clean Si(001)-2×1, reaction C2H4(g) → C2H4* (addition to dangling bonds; one C atom bonds to each site) at the two atoms of one dimer (bare Si and bare Si), 2.36 nm² cell
functional: transition-state theory on rev-vdW-DF2//r²SCAN+rVV10
remark: r2SCAN+rVV10 missed its lab check on barriers
common logarithm of the barrier-crossing frequency per free site, in s⁻¹, from the gas at 1 Torr and 800 °C: 4.5
common logarithm of the barrier-crossing frequency per free site, in s⁻¹, from the gas at 1 Torr and 1000 °C: 4.2
log10 of the surface reaction rate constant in s⁻¹, starting from the adsorbed state, at 400 °C: 11.7
log10 of the surface reaction rate constant in s⁻¹, starting from the adsorbed state, at 600 °C: 11.8
log10 of the surface reaction rate constant in s⁻¹, starting from the adsorbed state, at 800 °C: 11.9
log10 of the surface reaction rate constant in s⁻¹, starting from the adsorbed state, at 1000 °C: 11.9

α-cristobalite SiO2(101) with 4.9 single silanols per nm², etch step (*O)3HfF + H2O(g) → (*O)2HfF(OH)···*OH (H2O adding across the Hf-O back bond; Hf in place of the reacting Si atom), 1.63 nm² cell
functional: transition-state theory on rev-vdW-DF2//r²SCAN+rVV10
remark: r2SCAN+rVV10 missed its lab check on barriers
log10 of the elementary-step rate per free surface site in s⁻¹ from the gas at p = 1 Torr and T = 250 °C: 4.5
log10 of the elementary-step rate per free surface site in s⁻¹ from the gas at p = 1 Torr and T = 600 °C: 3.7
log10 k (k in s⁻¹, reaction from the adsorbed state, 25 °C): 1.3
log10 k (k in s⁻¹, reaction from the adsorbed state, 250 °C): 6.3
log10 k (k in s⁻¹, reaction from the adsorbed state, 600 °C): 9.1

(100)-(2×1) Si0.5Ge0.5 with one H on each dimer atom, etch step (*Ge)2(*SiH)Ge(OH) + H2O(g) → (*Ge)2Ge(OH)2 + *SiH2 (H2O breaking the Ge-Si dimer bond), 1.22 nm² cell
functional: transition-state theory on r²SCAN+rVV10
remark: this method missed its lab check on barriers; one random arrangement of the alloy
log10 of the gas-surface reaction rate per open site in s⁻¹ at 1 Torr and 25 °C, gas phase as the initial state: -14.0
log10 of the gas-surface reaction rate per open site in s⁻¹ at 1 Torr and 250 °C, gas phase as the initial state: -6.9
log10 of the gas-surface reaction rate per open site in s⁻¹ at 1 Torr and 600 °C, gas phase as the initial state: -3.1
log10 of the surface reaction rate constant in s⁻¹ at 25 °C, from the adsorbed state: -11.5
log10 of the surface reaction rate constant in s⁻¹ at 250 °C, from the adsorbed state: -1.4
log10 of the surface reaction rate constant in s⁻¹ at 600 °C, from the adsorbed state: 4.0